PET-MAD-S 1.6 (machine-learned potential) predicts that CdSiN2 [No. 160] (-0.5% (0001) biaxial strain) has a wavenumber of the lowest-lying optical phonon at the Brillouin zone centre (negative if imaginary) of 125.6 cm-1.